When a defect pair of B on the Mg site and F on the O site in MgO (defect charge of +2) is calculated with r2SCAN (remark: such values missed their lab check, which had only other elements), the average change in magnesium 2p binding energy from its perfect-crystal value for 2 atoms 2.3 Å from the defect center (initial-state approximation) is 1.25 eV, the average change in magnesium 2p binding energy from its perfect-crystal value for 2 atoms 2.7 Å from the defect center (initial-state approximation) is 0.75 eV, the initial-state chemical shift of the magnesium 2p binding energy for one atom 2.9 Å from the centre of the defect, referenced to the perfect lattice is 1.09 eV, the initial-state chemical shift of the magnesium 2p binding energy for one atom 3.5 Å from the centre of the defect, referenced to the perfect lattice is 0.78 eV and the average change in magnesium 2p binding energy from its perfect-crystal value for 2 atoms 3.6 Å from the defect center (initial-state approximation) is 1.06 eV.